Computed values

compound & space group & system & functional & result \\
\hline
BaKSb & P6₃/mmc & - & TPSS & hole mass (harmonic mean over directions) 0.179 m_e \\
Cd₃CoMg₂ & R3̄m & - & HSE03 & calculated band gap 0.00 eV \\
FeRu₂Sc₃ & P4/mmm & - & WC & net magnetic moment 0.23 μB/atom \\
NaCl-type indium monoselenide & - & - & DFT-LDA & volume 23.8 Å³/atom \\
CuNi & P-6m2 & 1 + 1 superlattice & DFT (PBEsol) & density 9.402 g/cm³; mean distance to the nearest neighbour 2.467 Å; lattice constant a 2.467 Å; lattice constant c 4.097 Å; mean distance from Ni to its 12 nearest neighbours 2.481 Å; mean distance from Cu to its 12 nearest neighbours 2.481 Å \\
Ge₃Pt₄SiTa₄ & Pm & - & PET-OMAD-S (machine-learned potential) & shear modulus (Hill average) 42.20 GPa; Young's modulus (Hill average) 118.0 GPa; highest zone-centre vibration of the computed cell 424.6 cm⁻¹; Poisson's ratio (Hill average) 0.398; longitudinal speed of sound in a polycrystal 3.990 km/s; transverse speed of sound in a polycrystal 1.646 km/s \\
AlCo₂GaGe₂ & Pmc2₁ & superlattice with a 1 + 1 repeat & BEEF-vdW & formation energy -0.19 eV/atom \\
Ba₂NbO₆Ta & P4/mmm & superlattice with a 1 + 1 repeat & MACE-MPA-0 (machine-learned potential) & volume 14.2 Å³/atom \\
B₃CrMo & Amm2 & superlattice with a 1 + 1 repeat & MS-B86bl & net magnetic moment 0.30 μB/atom \\
At₂Pb & - & sheet, 2L, θ = 180°, At atop At & r2SCAN+rVV10 & lattice constant a 4.597 Å; mean distance to the nearest neighbour 3.311 Å; height between the outermost atoms 12.07 Å; spacing of the two layers' centres 8.105 Å \\
GeSe₄Sn & P222₁ & superlattice with a 4 + 4 repeat & r2SCAN meta-GGA & formation energy -0.35 eV/atom \\
Mg₂P₂Sr & I4/mmm & - & B1WC & calculated band gap 1.38 eV \\